| formula | symmetry | theory | distance to the next valence band [eV] |
|---|---|---|---|
| Cs3Na2NpS6 | #12 | r²SCAN+rVV10 | 0.03 |
| Ag2CdSiTe4 | I-42m | r²SCAN+rVV10 | 0.00 |
| Li4Ho3SbSe8 | #166 | r²SCAN | 0.92 |
| KLiCdS2 | C2/m | r²SCAN+rVV10 | 0.00 |